Simulation summary

DFT (r2SCAN) gives La2PdGa3 (P63/mmc) a bare plasma frequency ωpl of 3.58 eV, an rms Fermi velocity ⟨v_F²⟩^(1/2) of 4.83 ×10⁵ m/s, a figure of merit ρ0λ of 20.6 ×10⁻¹⁶ Ω m², a minimum plasma frequency of 3.39 eV, a largest intraband plasma frequency of 3.93 eV and a figure of merit ρλ along the optimal transport axis of 14.3 ×10⁻¹⁶ Ω m².